Compound & Space group & Case & Functional & Remark & Result \\
\hline
beta-Ga$_{2}$O$_{3}$ & C2/m, No. 12 & $\mathrm{Mo_{Ga}}$ defect, on the 4i site with 4 O neighbours at a mean 1.85 Å, with the pure elements as reservoirs & r2SCAN with HSE06 band edges & not checked against measurements & defect formation energy E^f for a mid-gap Fermi level 0.46 eV; favored charge state for the Fermi level at the gap center 2 e \\
Ge(111):H with one H on every atop site & - & band of the bend of GeH bonded to three Ge (2 modes per cell) at the reacting site before the step Ge-H* + HfCl4 → Ge-HfCl3* + HCl, 1.2 nm² cell & rev-vdW-DF2 & - & harmonic band position averaged over modes with intensities as weights 533 cm^-1 \\
gas-phase reaction Zr(NMe2)2(OiPr)2 → Zr(NMe2)2(OiPr) + OiPr & - & - & a collision-limit estimate on ωB97M(2)//PBE0-D3(BJ) & not checked against measurements & maximum possible log10 k∞ at 200 °C, k∞ in s⁻¹ -34.3; maximum possible log10 k∞ at 300 °C, k∞ in s⁻¹ -24.8; maximum possible log10 k∞ at 400 °C, k∞ in s⁻¹ -18.2 \\
reaction CH$_{3}$CF$_{3}$⁺(g) → CH$_{3}$CF$_{2}$(g) + F⁺(g) & - & parent molecule: 1,1,1-trifluoroethane & ωB97M-V//ωB97X-D3(BJ) & not checked against measurements & energy of dissociation at 0 K 10.65 eV \\
gaseous Nb(OEt) & - & name: ethoxoniobium & ωB97M-V without VV10//ωB97X-D3(BJ) & - & dipole moment μ 0.82 D \\
gas-phase reaction HfCl4 + Si(CH3)(OSiH3)3 → Hf(CH3)Cl3 + SiCl(OSiH3)3 & - & second reactant: a molecular model of a methyl; surface modeled: a low-k organosilicate & ωB97M-V//ωB97X-D3(BJ) & not checked against measurements & enthalpy of reaction at 298 K 93.1 kJ/mol; Gibbs free energy of reaction at 100 °C and 1 bar 77.5 kJ/mol; Gibbs free energy of reaction at 200 °C and 1 bar 74.0 kJ/mol; Gibbs free energy of reaction at 300 °C and 1 bar 70.6 kJ/mol; Gibbs free energy of reaction at 400 °C and 1 bar 67.1 kJ/mol \\
C$_{6}$H$_{6}$ on Al-terminated Al$_{3}$Ti(110) & - & - & rev-vdW-DF2 & - & vibrational zero-point energy change accompanying adsorption 0.02 eV; Bader charge on the adsorbate (net) -0.04 e; ΔΦ upon adsorption (1 adsorbate per 1.4 nm²) -0.30 eV; highest harmonic wavenumber of the adsorbate 3098 cm^-1 \\
loss of H⁺ from [Bi(OH)(H2O)5]²⁺ to form [Bi(OH)2(H2O)4]⁺ in aqueous solution & - & - & PBE0-D3(BJ)/SMD//B3LYP-D4 with no outer waters and a literature proton hydration energy & the same calculation in ωB97M-V/SMD missed its lab check; the method's mean absolute error on like measurements is 4.1 log units & dissociation constant (pKa, 25 °C) 2.5 \\
a shorted capacitor of tetragonal (P4mm) PbTiO3 (001) between Pt(001) electrodes & - & 17 cation planes thick, ending in PbO, fcc Pt strained to fit the film, abrupt single-domain model, with La in place of all the outermost cations at its top interface, at the top electrode & LDA on r2SCAN+rVV10 geometries & the same calculation in r2SCAN+rVV10 missed its lab check; carriers spilled into the film in r2SCAN+rVV10, so barriers and fields reflect a pinned band edge, not the interface; a band edge is near the Fermi level in r2SCAN+rVV10, so carriers may spill into the film; includes any change in the interface's bonding & change in electron Schottky barrier height on polarization reversal (P away from minus toward the electrode) 1.87 eV \\
the gas-phase dissociative ionization e⁻ + AlFCl → AlF + Cl⁺ + 2 e⁻ & - & - & CCSD(T)//ωB97X-D3(BJ) & not checked against measurements & 0 K thermochemical limit for the reaction 15.75 eV \\
the gas-phase silylation Mo(CH2CHCH2)Cp(CO)2 + Si2H6 → Mo(SiH3)Cp(CO)2 + SiH3CH2CHCH2 & - & - & r2SCAN-D4//ωB97X-D3(BJ) & not checked against measurements & 298 K activation enthalpy for the singlet channel measured from the separated-reactant asymptote 185.1 kJ/mol \\
clean (001) surface of monoclinic WO$_{3}$ & - & ordered monolayer of the phosphonic acid C12H11O3P (R-PO(OH)2 → RPO3H* + H*, R = biphenyl-4-yl, H* on a surface anion) & rev-vdW-DF2 & this kind of calculation missed its lab check; at one density or more, protons moved, so the layer isn't quite the equation's product & grafting density that minimizes the energy per molecule (candidates 1.84 and 3.69) 3.69 molecules/nm² \\
surface step MoF5* + SiI3* → MoF4* + SiFI3* on the silicon-terminated (112) face of tetragonal MoSi2 & - & - & harmonic transition-state theory on RPBE//rev-vdW-DF2 & an adsorbate has partly split; only an estimate, as no saddle converged & base-10 logarithm of the per-site reverse rate constant in s⁻¹ at 300 °C and unit coverages -15.7 \\
the reaction CCHCH2CHC* + O* → CCHCHCHC* + OH* on Ir(111) & - & - & RPBE//rev-vdW-DF2 & not checked against measurements & ΔE of reaction with adsorbates at infinite separation 0.34 eV \\
the aqueous equilibrium [Zn(H2O)6]²⁺ + S2O3²⁻ ⇌ [Zn(S2O3)(H2O)5] + H2O & - & ligand, in any protonation state: thiosulfate & r2SCAN-D4/SMD//B3LYP-D4 with no outer waters & the same calculation in ωB97M-V/SMD missed its lab check; the method's mean absolute error on like measurements is 8.8 log units & log10 of the association constant at 25 °C 12.1 \\
dissociation of adsorbed Al(CH$_{3}$)$_{3}$ into adsorbed Al(CH$_{3}$)$_{2}$ and CH$_{3}$ on mixed Al/Sc-terminated Al$_{3}$Sc(111) precovered with 16.4 aluminum atoms per nm² & - & 1.16 nm² cell & harmonic transition-state theory on rev-vdW-DF2 & this method missed its lab check on clean surfaces' barriers; the surface itself rearranges; only an estimate, as no saddle converged & reactive sticking coefficient at 300 °C (log10) 0.0 \\